Computed values

FeSi-type ruthenium monosilicide, Co interstitial defect by DD-RSH-CAM (remark: an unsure finite-size correction; a lower state may be missing; this method missed its lab check on levels) → ZPL of the conduction-band-to-defect transition (initial charge state +1) 0.26 eV, lattice relaxation energy for electron capture by the +1 charge state 0.06 eV, luminescence band maximum for radiative capture of an electron by the defect with charge +1 0.20 eV, PL band width W(300 K) for electron capture by the +1 state 0.13 eV
zinc-blende ZnSe (F-43m), interstitial Mo by r²SCAN with HSE06 band edges (remark: a lower state may be missing) → ZPL for capture of a valence-band hole (initial charge state +1) 1.31 eV, Franck–Condon shift for hole capture at charge +1 0.30 eV, average phonon energy ⟨ħω⟩ for hole trapping at a defect of charge +1 23 meV, lower limit on the Huang–Rhys factor for hole capture by a center of charge +1 13.0, classical hole capture barrier from the configuration coordinate diagram (initial charge +1) 0.86 eV, emission bandwidth at 300 K for hole capture by a center of charge +1 0.30 eV
B-diniobium pentoxide, Na interstitial defect by DD-RSH-CAM (remark: a lower state may be missing; this method missed its lab check on levels) → ZPL for capture of a valence-band hole (initial charge state 0) 4.47 eV, Franck–Condon shift for hole capture at charge 0 0.82 eV, average phonon energy ⟨ħω⟩ for hole trapping at a defect of charge 0 92 meV, lower limit on the Huang–Rhys factor for hole capture by a center of charge 0 8.9, classical hole capture barrier from the configuration coordinate diagram (initial charge 0) 4.05 eV, PL peak position for radiative hole capture by the 0 charge state 3.65 eV
hexagonal indium mononitride, substitutional Ru on the In site by r²SCAN with HSE06 band edges (remark: an unsure finite-size correction; this method missed its lab check on levels) → ZPL for capture of a valence-band hole (initial charge state +2) 0.52 eV, Franck–Condon shift for hole capture at charge +2 0.25 eV, average phonon energy ⟨ħω⟩ for hole trapping at a defect of charge +2 68 meV, lower limit on the Huang–Rhys factor for hole capture by a center of charge +2 3.6, classical hole capture barrier from the configuration coordinate diagram (initial charge +2) 0.08 eV
cubic indium monophosphide (F$\bar{4}$3m, no. 216), Mo interstitial defect by r²SCAN+rVV10 with HSE06 band edges (remark: a lower state may be missing) → ZPL of the conduction-band-to-defect transition (initial charge state +2) 0.86 eV, lattice relaxation energy for electron capture by the +2 charge state 0.22 eV, average phonon energy for electron capture in charge state +2 30 meV, lower-bound Huang-Rhys factor for capture of an electron by the defect with charge +2 7.3, configuration-coordinate crossing-point barrier for electron capture by the +2 charge state 0.46 eV, PL band width W(300 K) for electron capture by the +2 state 0.26 eV
wurtzite aluminium nitride (P6$_3$mc, no. 186), substitutional vanadium on the Al site by HSE06 (remark: this method missed its lab check on levels) → ZPL of the conduction-band-to-defect transition (initial charge state +1) 3.28 eV, lattice relaxation energy for electron capture by the +1 charge state 0.85 eV, average phonon energy for electron capture in charge state +1 96 meV, lower-bound Huang-Rhys factor for capture of an electron by the defect with charge +1 8.8, configuration-coordinate crossing-point barrier for electron capture by the +1 charge state 1.75 eV, luminescence band maximum for radiative capture of an electron by the defect with charge +1 2.43 eV
B-ditantalum pentoxide, substitutional W on the Ta site by HSE06 → ZPL for capture of a valence-band hole (initial charge state 0) 3.68 eV, Franck–Condon shift for hole capture at charge 0 0.97 eV, average phonon energy ⟨ħω⟩ for hole trapping at a defect of charge 0 91 meV, lower limit on the Huang–Rhys factor for hole capture by a center of charge 0 10.6, classical hole capture barrier from the configuration coordinate diagram (initial charge 0) 1.91 eV, PL peak position for radiative hole capture by the 0 charge state 2.72 eV
tetragonal ordered Ge$_{0.25}$Si$_{0.75}$ (P$\bar{4}$m2, no. 115), Mo interstitial defect, atomically ordered alloy by DD-RSH-CAM (remark: a lower state may be missing; this method missed its lab check on levels) → ZPL of the conduction-band-to-defect transition (initial charge state +1) 0.61 eV, lattice relaxation energy for electron capture by the +1 charge state 0.06 eV, luminescence band maximum for radiative capture of an electron by the defect with charge +1 0.56 eV, PL band width W(300 K) for electron capture by the +1 state 0.13 eV
YAG (Y3Al5O12) (Ia-3d), interstitial Ta by DD-RSH-CAM (remark: a lower state may be missing; an unsure finite-size correction; this method missed its lab check on levels) → ZPL for capture of a valence-band hole (initial charge state +4) 4.10 eV, Franck–Condon shift for hole capture at charge +4 1.38 eV, average phonon energy ⟨ħω⟩ for hole trapping at a defect of charge +4 80 meV, lower limit on the Huang–Rhys factor for hole capture by a center of charge +4 17.3, classical hole capture barrier from the configuration coordinate diagram (initial charge +4) 1.34 eV, PL peak position for radiative hole capture by the +4 charge state 2.72 eV
h-BN (P63/mmc), O on N's site by DD-RSH-CAM (remark: a charge may not be stable; this method missed its lab check on levels) → ZPL for capture of a valence-band hole (initial charge state 0) 5.53 eV, Franck–Condon shift for hole capture at charge 0 1.54 eV, average phonon energy ⟨ħω⟩ for hole trapping at a defect of charge 0 104 meV, lower limit on the Huang–Rhys factor for hole capture by a center of charge 0 14.8, classical hole capture barrier from the configuration coordinate diagram (initial charge 0) 2.59 eV, PL peak position for radiative hole capture by the 0 charge state 3.99 eV
triclinic ordered Hf$_{0.5}$Zr$_{0.5}$O$_2$ (P$\bar{1}$, no. 2), B interstitial defect, atomically ordered alloy by r²SCAN with HSE06 band edges (remark: a lower state may be missing) → ZPL for capture of a valence-band hole (initial charge state +1) 3.51 eV, Franck–Condon shift for hole capture at charge +1 1.78 eV, average phonon energy ⟨ħω⟩ for hole trapping at a defect of charge +1 70 meV, lower limit on the Huang–Rhys factor for hole capture by a center of charge +1 25.6, classical hole capture barrier from the configuration coordinate diagram (initial charge +1) 0.42 eV, emission bandwidth at 300 K for hole capture by a center of charge +1 0.89 eV
rhombohedral IGZO (R3m, no. 160), substitutional Cr on the Zn site by HSE06 (remark: this method missed its lab check on levels) → ZPL for capture of a valence-band hole (initial charge state +1) 1.92 eV, Franck–Condon shift for hole capture at charge +1 1.29 eV, average phonon energy ⟨ħω⟩ for hole trapping at a defect of charge +1 66 meV, lower limit on the Huang–Rhys factor for hole capture by a center of charge +1 19.6, classical hole capture barrier from the configuration coordinate diagram (initial charge +1) 0.08 eV